CrB2 in #166 by r2SCAN → NN B–B separation 1.68 angstrom, Cr–B nearest-neighbor distance 2.09 angstrom
HfCo4Ir in F-43m by r2SCAN (remark: metallic, and in good metals electrons carry most of the heat) → K/G 2.63, vl 5.03 km/s, shear wave velocity 2.53 km/s, vm 2.84 km/s, Debye temperature (ΘD) 361 K, minimum lattice contribution to the thermal conductivity 1.0 W m-1 K-1
SrCuTeO5 in C2/c by r2SCAN → m* of holes at 18° from the normal to (001) 2.8 m₀, hole effective mass at 18 degrees from the crystallographic a direction 29 m₀, hole mass along the b-axis 48 m₀
Sb16S3 in #166 by r²SCAN+rVV10 → absorptive part of the interband relative permittivity at 3 eV 19, absorptive part of the interband relative permittivity at 5 eV 5.5